Computed values

formula & space group & case & theory & remark & surface energy [J/m2] \\
\hline
Co2Be & Pnma & (012) surface & DFT (r2SCAN) & - & 2.43 \\
BaCd2(AsO4)2 & R-3, no. 148 & (01-12) facet & DFT (r2SCAN) & - & 0.62 \\
Ti2MoFe6 & P63/mmc, no. 194 & (0001) facet & DFT (r2SCAN) & - & 2.58 \\
CoNbTe2 & P21/c, no. 14 & (100) facet & DFT (r2SCAN) & - & 0.05 \\
K2NiAs2 & Cmcm, no. 63 & (100) facet, spin-paired calculation & DFT (r2SCAN) & - & 0.37 \\
V2SiO4 & Pnma & (120) surface & r²SCAN+U & may be polar & 1.51 \\
CaZn2P2 & P-3m1, no. 164 & (0001) facet & DFT (r2SCAN) & - & 0.57 \\
CoPd5Ge3 & Amm2, no. 38 & (140) facet & DFT (r2SCAN) & - & 1.34 \\
S & R-3, no. 148 & (10-10) facet & r²SCAN+D4 & - & 0.17 \\
Ca3LaCo4N4 & P-42m, no. 111 & (112) facet & DFT (r2SCAN) & - & 1.32 \\
Ba4TiIr2O12 & P63mc, no. 186 & (10-10) facet & DFT (r2SCAN) & - & 0.72 \\
BaB5O4 & Pmn21, no. 31 & (110) facet & DFT-PBEsol & - & 1.52 \\